Computed values

low-density non-crystalline InGaZnO4 (mass density 5.53 g/cm³), In atom (bonded to 5 O at 2.10 to 2.28 Å), defect-free, melt-quenched sample 5 by r²SCAN with semicore states (remark: such values missed their lab check, which had only other elements; a learned potential made the glass) => quadrupole coupling C_Q of ¹¹⁵In -213 MHz